Relaxed structures from a DFT study of N on O's site next to S on O's site in ZnO (P63mc)

They can include metastable forms, forms that only their symmetry keeps from distorting, and reference structures, such as a clean host or a free molecule. Many lattices were held, and may come from another functional. Learned potentials proposed many of the starting structures, and made any amorphous part.

A supercell with the defect (1 N, 68 O, 1 S and 70 Zn atoms, net moment 1 μB), relaxed in HSE06:
140
Lattice="0 11.2078 -5.2115 8.0885 -8.4059 -5.2115 -8.0885 -8.4059 -5.2115" pbc="T T T"
O -0.007 -3.744 -13.679
O -0.006 -9.357 -13.62
Zn 1.618 -4.688 -13.072
Zn -0.006 -7.479 -13.027
Zn -1.616 -4.678 -13.029
Zn -3.205 -1.906 -13.024
Zn 0.006 -1.885 -13.037
Zn 3.229 -1.884 -13.036
O -1.617 -4.677 -11.056
O 1.617 -4.676 -11.086
O -3.226 -1.875 -11.051
O 0.002 -1.877 -11.057
O 3.233 -1.876 -11.056
O -1.603 0.934 -11.053
O 1.617 0.933 -11.051
O 4.837 0.933 -11.053
O -0.019 -13.069 -11.041
O -1.626 -10.268 -11.037
O 1.618 -10.29 -11.029
O -3.249 -7.472 -11.043
O -0.004 -7.476 -11.046
O 3.239 -7.477 -11.046
O -4.808 0.894 -10.957
Zn -0.057 -14.968 -10.453
Zn 1.618 -12.166 -10.417
Zn -1.632 -12.134 -10.413
Zn 0.001 -9.342 -10.425
Zn -1.621 -6.544 -10.427
Zn 1.617 -6.537 -10.44
Zn 0.007 -3.75 -10.445
Zn 3.228 -3.75 -10.445
Zn -3.223 -3.739 -10.422
Zn -4.845 -0.975 -10.378
Zn -1.614 -0.931 -10.438
Zn 1.617 -0.937 -10.441
Zn 4.849 -0.932 -10.437
Zn -6.473 1.861 -10.42
Zn -3.204 1.876 -10.393
Zn 0.004 1.885 -10.443
Zn 3.231 1.885 -10.443
Zn 6.439 1.875 -10.393
O -1.614 -6.531 -8.45
O 1.617 -6.522 -8.46
O 4.848 -6.532 -8.45
O -4.795 -6.42 -8.466
O 0.007 -3.743 -8.469
O 3.228 -3.743 -8.469
O -1.613 -0.91 -8.463
O 1.618 -0.924 -8.455
O 4.848 -0.91 -8.462
O -0.009 1.894 -8.468
O 3.244 1.894 -8.468
O -4.845 4.664 -8.463
O -1.626 4.654 -8.457
O 4.862 4.654 -8.458
O -1.608 -12.147 -8.437
O 1.618 -12.15 -8.439
O -3.164 -9.341 -8.439
O 0.024 -9.329 -8.448
O 3.21 -9.329 -8.448
O -6.471 -3.72 -8.438
O -3.193 -3.694 -8.448
O 6.429 -3.694 -8.448
O -4.847 -0.95 -8.409
O -6.471 1.836 -8.425
O -3.226 1.864 -8.422
O 6.461 1.863 -8.422
O 1.618 4.69 -8.448
Zn -0.012 -1.877 -7.877
Zn 3.247 -1.877 -7.876
Zn 1.618 0.969 -7.892
Zn -1.561 -10.278 -7.816
Zn 1.617 -10.282 -7.82
Zn 4.796 -10.278 -7.815
Zn -3.241 -7.466 -7.833
Zn 0.006 -7.46 -7.833
Zn 3.229 -7.46 -7.833
Zn -1.605 -4.67 -7.82
Zn 1.617 -4.665 -7.817
Zn 4.839 -4.67 -7.82
Zn -4.811 -4.573 -7.803
Zn -6.471 -1.86 -7.789
Zn -3.207 -1.841 -7.798
Zn 6.442 -1.841 -7.798
Zn -4.847 0.927 -7.816
Zn -1.6 0.944 -7.811
Zn 4.835 0.944 -7.81
Zn -3.237 3.728 -7.817
Zn 0.005 3.753 -7.824
Zn 3.231 3.753 -7.823
Zn -1.649 6.499 -7.812
Zn 1.618 6.558 -7.808
Zn -4.65 -10.379 -7.698
O -3.183 -7.482 -5.854
O 0.017 -7.459 -5.854
O 3.218 -7.459 -5.854
O 6.419 -7.483 -5.855
O -0.018 -1.87 -5.901
O 3.254 -1.87 -5.901
O 1.618 0.999 -5.921
N -6.469 -7.457 -5.773
O -4.833 -4.662 -5.829
O -1.608 -4.658 -5.841
O 4.844 -4.659 -5.841
O 1.618 -4.646 -5.837
O -3.227 -1.861 -5.825
O -1.605 0.934 -5.832
O -3.237 3.729 -5.843
O -0.004 3.761 -5.848
O 3.239 3.76 -5.848
O -1.628 6.53 -5.839
O 1.618 6.542 -5.829
O -0.047 9.298 -5.746
Zn 1.618 -0.897 -5.444
Zn -4.798 -6.562 -5.239
Zn -1.592 -6.526 -5.223
Zn 1.618 -6.515 -5.214
Zn 4.827 -6.526 -5.224
Zn -3.221 -3.727 -5.202
Zn 0.002 -3.713 -5.207
Zn 3.234 -3.713 -5.207
Zn -4.854 -0.937 -5.213
Zn -1.603 -0.933 -5.202
Zn 4.839 -0.933 -5.202
Zn -3.232 1.861 -5.215
Zn 0.005 1.89 -5.227
Zn 3.23 1.89 -5.225
Zn -1.63 4.667 -5.21
Zn 1.618 4.672 -5.209
Zn -0.009 7.43 -5.167
O -0.061 1.986 -3.256
O -0.036 -3.776 -3.227
O 3.272 -3.775 -3.227
O -3.245 -3.741 -3.225
O -1.689 -0.936 -3.227
S 1.617 -0.833 -3.16
Zn -1.615 0.939 -2.622
Zn -0.043 3.833 -2.592
Zn -0.203 -1.974 -2.486
Zn 1.615 1.33 -2.506
